First-principles data

Ga4 S1 Se2 Te1 [R3m, #160], -1.2% biaxial strain parallel to (0001) by PBE+D3(BJ) => out-of-plane strain normal to (0001) 0.814 %
SiO₂ (silicon(IV) oxide) [P6₄22, #181], -2.4% biaxial strain parallel to (0001) by r2SCAN => out-of-plane strain normal to (0001) 2.782 %
Hf1 S1 Se3 Sn1 [P3m1, #156], -1% biaxial strain parallel to (0001) by r2SCAN+D3(BJ) => out-of-plane strain normal to (0001) 0.584 %
layered lithium nickel dioxide, -0.8% biaxial strain parallel to (0001) by PBEsol => out-of-plane strain normal to (0001) 0.580 %
Al4 C5 Hf1 Zr1 [R3m, #160], -0.8% biaxial strain parallel to (0001) by PBE => out-of-plane strain normal to (0001) 0.337 %
Ag1 Cl2 Cu1 [P3m1, #156], -2.4% biaxial strain parallel to (0001) by PBE => out-of-plane strain normal to (0001) 2.415 %
Co6Cu [R-3m], -2% biaxial strain in the (0001) plane by PBEsol => out-of-plane strain normal to (0001) 1.107 %
Bi2 Fe1 O6 Ru1 [R3, #146], -2.4% biaxial strain parallel to (0001) by PBE (remark: not the ground state) => out-of-plane strain normal to (0001) 3.781 %
ordered Mg₀.₅Cd₀.₅Te [P3m1, #156], -0.75% biaxial strain parallel to (0001) by PBEsol => out-of-plane strain normal to (0001) 0.639 %
SnCSi6 [R3m], +1.5% biaxial strain in the (0001) plane by PBE => out-of-plane strain normal to (0001) -0.719 %
C5 Ta2 Ti2 V1 [R3̄m, #166], +0.75% biaxial strain parallel to (0001) by r2SCAN => out-of-plane strain normal to (0001) -0.438 %
C2 Hf1 N3 Ti4 [R3m, #160], -1% biaxial strain parallel to (0001) by r2SCAN => out-of-plane strain normal to (0001) 0.531 %
Ag5 Cu1 Sn6 [P3̄m1, #164], -1.5% biaxial strain parallel to (0001) by LDA => out-of-plane strain normal to (0001) 1.203 %
Br1 Nb1 Sb1 [P6̄m2, #187], +0.5% biaxial strain parallel to (0001) by rev-vdW-DF2 => out-of-plane strain normal to (0001) -0.367 %
BeZnO2 [P3m1], -1.5% biaxial strain in the (0001) plane by PBE => out-of-plane strain normal to (0001) 0.760 %
CoAl (cobalt monoaluminide) [R3̄m, #166], +1% biaxial strain parallel to (0001) by PBEsol => out-of-plane strain normal to (0001) -0.540 %
Ge3Si3N8 [P31c], +2% biaxial strain in the (0001) plane by r2SCAN => out-of-plane strain normal to (0001) -1.060 %
YSc2In3N6 [P3m1], +2% biaxial strain in the (0001) plane by PBEsol => out-of-plane strain normal to (0001) -1.141 %
WP [P-6m2], +3% biaxial strain in the (0001) plane by PBEsol => out-of-plane strain normal to (0001) -1.988 %
Al1 Rh4 Sb1 Zr2 [R3̄m, #166], +1% biaxial strain parallel to (0001) by r2SCAN => out-of-plane strain normal to (0001) -1.167 %
ordered ZnSe₀.₅Te₀.₅ [R3m, #160], -2.4% biaxial strain parallel to (0001) by PBEsol (remark: doubtful) => out-of-plane strain normal to (0001) 1.645 %
rhombohedral perovskite lanthanum aluminium oxide, -0.8% biaxial strain parallel to (0001) by PBE => out-of-plane strain normal to (0001) 0.367 %
ordered Sn₀.₀₆₂₅Ge₀.₅₆₂₅Si₀.₃₇₅ [P3m1, #156], -1.2% biaxial strain parallel to (0001) by PBE => out-of-plane strain normal to (0001) 0.586 %
O12 S3 Sn2 [R3̄, #148], -3% biaxial strain parallel to (0001) by rev-vdW-DF2 => out-of-plane strain normal to (0001) 9.663 %